Simulation summary

r²SCAN predicts that Pt4IrFe3 in #51 has a mean Bader basin volume (Fe) of 10.0 Å³, a mean Bader basin volume (Ir) of 15.7 Å³ and a mean Bader basin volume (Pt) of 16.9 Å³. r²SCAN gives Ta4CSe5 in #12 a mean Bader basin volume (Ta) of 13.2 Å³, a mean Bader basin volume (C) of 11.8 Å³ and a mean Bader basin volume (Se) of 25.9 Å³. r²SCAN predicts that AgCu2Ca6 in #71 has a mean Bader basin volume (Ca) of 19.6 Å³, a mean Bader basin volume (Cu) of 38.4 Å³ and a mean Bader basin volume (Ag) of 56.1 Å³. r²SCAN gives Sn4AuCu3Sr2 in #115 a mean Bader basin volume (Sr) of 19.6 Å³, a mean Bader basin volume (Cu) of 18.6 Å³, a mean Bader basin volume (Au) of 26.5 Å³ and a mean Bader basin volume (Sn) of 26.6 Å³. r2SCAN+rVV10 predicts that PuCeH2Br4 in #187 has a mean Bader basin volume (Ce) of 19.0 Å³, a mean Bader basin volume (Pu) of 19.6 Å³, a mean Bader basin volume (H) of 7.7 Å³ and a mean Bader basin volume (Br) of 34.4 Å³. r²SCAN predicts that Mg14ZrZn in P-6m2 has a mean Bader basin volume (Mg) of 16.2 Å³, a mean Bader basin volume (Zr) of 80.0 Å³ and a mean Bader basin volume (Zn) of 40.5 Å³. r²SCAN predicts that Pt4FeMg3 in #123 has a mean Bader basin volume (Mg) of 5.2 Å³, a mean Bader basin volume (Fe) of 9.7 Å³ and a mean Bader basin volume (Pt) of 24.0 Å³. r²SCAN predicts that Al2Pt4TiTh in #166 has a mean Bader basin volume (Th) of 21.2 Å³, a mean Bader basin volume (Ti) of 8.4 Å³, a mean Bader basin volume (Pt) of 24.7 Å³ and a mean Bader basin volume (Al) of 6.4 Å³. r²SCAN gives TiGe in Cmcm a mean Bader basin volume (Ti) of 11.1 Å³ and a mean Bader basin volume (Ge) of 20.8 Å³. r²SCAN predicts that AgPtLaCa in #38 has a mean Bader basin volume (Ca) of 14.9 Å³, a mean Bader basin volume (La) of 23.6 Å³, a mean Bader basin volume (Pt) of 33.2 Å³ and a mean Bader basin volume (Ag) of 31.2 Å³. r²SCAN predicts that Pd4Rh2W in #12 has a mean Bader basin volume (W) of 13.3 Å³, a mean Bader basin volume (Rh) of 14.7 Å³ and a mean Bader basin volume (Pd) of 14.8 Å³. r²SCAN gives AgPt2Si4 in #166 a mean Bader basin volume (Pt) of 22.9 Å³, a mean Bader basin volume (Ag) of 19.7 Å³ and a mean Bader basin volume (Si) of 13.1 Å³. r2SCAN+rVV10 gives BaRhAuBi2 in P21/m a mean Bader basin volume (Ba) of 26.7 Å³, a mean Bader basin volume (Rh) of 23.4 Å³, a mean Bader basin volume (Au) of 26.1 Å³ and a mean Bader basin volume (Bi) of 27.7 Å³. r2SCAN+rVV10 predicts that NbS2 (niobium disulfide) in #166 has a mean Bader basin volume (Nb) of 12.1 Å³ and a mean Bader basin volume (S) of 23.5 Å³. r²SCAN gives Na2GeO3 (sodium germanate) in #36 a mean Bader basin volume (Na) of 8.8 Å³, a mean Bader basin volume (Ge) of 8.3 Å³ and a mean Bader basin volume (O) of 18.9 Å³. r²SCAN predicts that Au2KF7 in #15 has a mean Bader basin volume (K) of 20.0 Å³, a mean Bader basin volume (Au) of 17.8 Å³ and a mean Bader basin volume (F) of 15.5 Å³. r2SCAN+rVV10 gives RbPSe3 in P3121 a mean Bader basin volume (Rb) of 28.1 Å³, a mean Bader basin volume (P) of 15.3 Å³ and a mean Bader basin volume (Se) of 35.1 Å³. r²SCAN predicts that In2PtCa in #63 has a mean Bader basin volume (Ca) of 14.3 Å³, a mean Bader basin volume (Pt) of 28.0 Å³ and a mean Bader basin volume (In) of 24.2 Å³. r²SCAN gives Ca2GdRuO6 in Pc a mean Bader basin volume (Ca) of 11.4 Å³, a mean Bader basin volume (Gd) of 14.6 Å³, a mean Bader basin volume (Ru) of 9.7 Å³ and a mean Bader basin volume (O) of 13.4 Å³. r2SCAN+U predicts that NiCr2V3(PO4)6 in P1 has a mean Bader basin volume (Ni) of 8.7 Å³, a mean Bader basin volume (Cr) of 8.8 Å³, a mean Bader basin volume (V) of 7.5 Å³, a mean Bader basin volume (P) of 2.8 Å³ and a mean Bader basin volume (O) of 14.6 Å³. r²SCAN predicts that AuPd2Ni in #166 has a mean Bader basin volume (Ni) of 11.3 Å³, a mean Bader basin volume (Pd) of 15.5 Å³ and a mean Bader basin volume (Au) of 17.0 Å³. r2SCAN+rVV10 predicts that GaTeCl in #58 has a mean Bader basin volume (Ga) of 16.1 Å³, a mean Bader basin volume (Te) of 38.2 Å³ and a mean Bader basin volume (Cl) of 31.7 Å³. r²SCAN gives Cu7Ag in C2/m a mean Bader basin volume (Cu) of 11.8 Å³ and a mean Bader basin volume (Ag) of 15.0 Å³. r2SCAN+rVV10 predicts that NbFeTe2 in #14 has a mean Bader basin volume (Fe) of 12.6 Å³, a mean Bader basin volume (Nb) of 15.4 Å³ and a mean Bader basin volume (Te) of 33.6 Å³.